DFT results

Ni2Al3 (P-3m1), Pd migration by the vacancy mechanism, on Ni's site, paired with a vacancy of Ni by r²SCAN => Bader charge of Pd (in the lowest state) -2.99 e, magnetic moment of Pd (in the lowest state) 0 μB, relaxation volume (in the lowest state) 4.1 Å³, shortest Pd-Al distance (in the lowest state) 2.48 Å, shortest Pd-Ni distance (in the lowest state) 2.75 Å
amorphous indium gallium zinc oxide with an atomic ratio of In:Ga:Zn = 2:3:1, O atom (bonded to 2 Ga and 1 Zn; 2.83 Å from the defect) at an O vacancy holding one H (charge +1; as H on metal; the missing O was bonded to 1 In and 2 Ga; nearest metals Ga at 1.8 Å, In at 1.9 Å, Ga at 2.8 Å, Ga at 3.3 Å and Ga at 3.4 Å) by HSE06 on r2SCAN geometries (remark: such values missed their lab check; a learned potential made the glass) => quadrupole coupling C_Q of ¹⁷O 5.31 MHz
gallium zinc oxide (amorphous, 1 Ga per 5 Zn), Zn atom (bonded to 4 O; 3.43 Å from the defect) at an O vacancy holding one H (charge -1; as H on metal; the missing O was bonded to 1 Ga and 3 Zn; nearest metals Zn at 1.6 Å, Zn at 2.2 Å, Zn at 2.2 Å, Ga at 2.3 Å and Zn at 3.3 Å) by HSE06 on r2SCAN geometries (remark: such values missed their lab check; a learned potential made the glass; it may ionize in a larger cell; metals trap two of the electrons, and in HSE06 such forms are almost never as stable as charge +1) => quadrupole coupling C_Q of ⁶⁷Zn 10.3 MHz
β-Si3N4(0001) with 6.0 NH2 and 6.0 NH per nm², reaction N-H* + Si(OMe)4 → N-Si(OMe)3* + MeOH (first ligand exchange), 1.50 nm² cell by rev-vdW-DF2//r2SCAN+rVV10 (remark: not checked against measurements) => adsorption energy before reaction (negative if bound) -0.62 eV, reaction energy (from the separated reactants to the separated products) -0.04 eV, reaction energy (from the separated reactants to the separated products, at the best site found) -0.10 eV, reaction energy (from the separated reactants to the adsorbed products, before desorption) -0.23 eV, desorption energy of the gaseous product 0.19 eV
reaction HfH(cyclo[CCHCHCHCH])(NH)* → HfH(cyclo[CCHCHCHCH])* + NH* on Hf/N-terminated HfN(100) by optB88-vdW//rev-vdW-DF2 (remark: the same calculation in rev-vdW-DF2 missed its lab check) => activation barrier from the adsorbed reactant 2.24 eV
TiSi$_{2}$ (Fddd, No. 70), random substitution of titanium by silver, concentration 9% on the titanium sublattice, 2.9 per 100 sites overall, frozen ions, orientationally averaged by PBEsol + Kubo-Greenwood => residual resistivity 120 μΩ cm, residual resistivity per defect concentration 42 μΩ cm per % of sites
reaction Al(C2H5)2(Cp)* → Al(C2H5)2* + (Cp)* on Al/Cu-terminated η2-CuAl(001) (axes b < c < a) by rev-vdW-DF2 => Al-C distance in the transition state (breaking bond) 2.62 Å, magnitude of the transition state's imaginary frequency (rigid slab) 60 cm-1, net Bader charge on the adsorbate in the transition state -1.07 e, zero-point correction to the forward barrier -0.01 eV
wurtzite BeO (P63mc), Nb on Be's site by r²SCAN (remark: this charge state isn't settled) => distance from the Nb atom to its nearest neighbour, O (charge 0) 2.01 Å, displacement of the Nb atom from the lattice site (charge 0) 0.27 Å
the reaction Ir(CH2CHCHCH2)(Cp)* → Ir(CH2CHCHCH2)* + (Cp)* on Ir(111) precovered with 5.6 CO per nm², 1.61 nm² cell by rev-vdW-DF2 (remark: this method missed its lab check on clean surfaces' barriers; the saddle is mainly another motion than the bond's breaking) => activation barrier from the adsorbed reactant 0.92 eV
GaAs, vacancy–N defect pair (V$_{Ga}$–N$_{As}$), lowest-energy configuration for each charge state by HSE06 => change in formation energy at a hydrostatic volume change of -1.5% (charge -3, Fermi level at the valence band top) -229 meV, change in formation energy at a hydrostatic volume change of +1.5% (charge -3, Fermi level at the valence band top) 202 meV, change in formation energy at -2% biaxial strain in the (001) plane in the most favourable orientation (charge -3, Fermi level at the valence band top) -632 meV, change in formation energy at +2% biaxial strain in the (001) plane in the most favourable orientation (charge -3, Fermi level at the valence band top) -140 meV, change in formation energy at -1% strain under uniaxial stress along [110] in the most favourable orientation (charge -3, Fermi level at the valence band top) -293 meV, change in formation energy at +1% strain under uniaxial stress along [110] in the most favourable orientation (charge -3, Fermi level at the valence band top) -56 meV
Ru(0001), with a quarter layer of O in hcp hollows (2×2), band of the rock of CH3 bonded to Si (the highest in wavenumber of 3 such; 3 modes per cell) at the reacting site after the step SiMe3(NMe2) → SiMe3* + NMe2*, lateral cell size 1.0 nm² by r2SCAN+rVV10 (remark: such values missed their lab check in r2SCAN+rVV10; the product may have lower forms) => harmonic wavenumber of the band's lowest mode 846 cm-1, harmonic wavenumber of the band's highest mode 856 cm-1
clean Si(001)-2×1, reaction SiH2Cl2(g) → SiHCl2* + H* (dissociative adsorption; SiHCl2 goes to the Sb atom and H to the Si atom) at the two atoms of one dimer (bare Si and bare Sb), 2.36 nm² cell by r2SCAN+rVV10 (remark: not checked against measurements; a bare dimer is flat rather than buckled in some state) => adsorption energy before reaction (negative if bound) -0.49 eV, reaction energy (from the separated reactants to the product, at the best site found) -0.85 eV
Cl-terminated Si$_{0.5}$Ge$_{0.5}$(100)-(2×1) surface with one Cl per dimer atom, etch step Cl(g) → Cl (on the site's own Ge), with none of the surface's bonds parted, though Ge-Ge is stretched to 3.0 Å (the first reaction of Cl• near the Ge-Si dimer bond of (*Ge)2(*SiCl)GeCl), one Ge whose initial neighbour distances are Cl 2.16, Ge 2.44, Ge 2.45, Si 2.47 Å, in a 1.22 nm² cell by r2SCAN+rVV10 (remark: a structure isn't fully relaxed; its electronic state is in doubt; one random arrangement of the alloy) => length of the new Ge-Cl bond in the product 2.24 Å
indium gallium oxide (amorphous, 1 In per 1 Ga), O atom (bonded to 2 In and 1 Ga; 2.93 Å from the defect) at an O vacancy (charge 0; the missing O was bonded to 1 In and 2 Ga; nearest metals In at 1.3 Å, Ga at 1.6 Å, In at 3.5 Å, Ga at 3.5 Å and Ga at 3.5 Å) by LAK on r2SCAN geometries (remark: such values missed their lab check; a learned potential made the glass; includes a lasting rearrangement of the glass) => quadrupole coupling C_Q of ¹⁷O 4.69 MHz
polar orthorhombic (Pca21) ZrO2 with Ba on 6.25% of the cation sites and Nb on 12.5% of the cation sites, stress-free, one quasi-random Zr26Nb4Ba2O64 cell by r2SCAN+rVV10 (remark: not checked against measurements) => lattice constant a 5.306 Å, lattice constant b 5.097 Å, lattice constant c 5.104 Å
As dangling bond (backed by one As, one Ga and one In) with added S near the interface of Al$_{2}$O$_{3}$ on As-terminated In$_{0.5}$Ga$_{0.5}$As(001), 0.9 Å inside the In$_{0.5}$Ga$_{0.5}$As from interface 1, where its top As-terminated (001) surface meets Al$_{2}$O$_{3}$ by HSE06 (remark: one site in one model; the carrier is trapped on other atoms nearby; the site was built around H, so may be tight; a lower structure may be missing; the passivant also bonds to other atoms; not checked against measurements) => binding energy (positive if bound) relative to a free S atom (Fermi level at the VBM of In0.5Ga0.5As) 3.66 eV